Computed values

rev-vdW-DF2 predicts that the band of the C-C stretch of CH3 bonded to C (one mode per cell) at the reacting site after the step O-SiMe3* + AlMe2(OiPr) → O-AlMe(OiPr)* + SiMe4 (earlier: SiMe3(NMe2) binds at O-H and loses NMe2 as HNMe2) on α-cristobalite SiO₂(101) with a single-silanol density of 4.9 nm⁻² (1.6 nm² cell) (remark: not checked against measurements; the product may have lower forms) has an infrared intensity per cell for polarization perpendicular to the surface of 0.2 km/mol.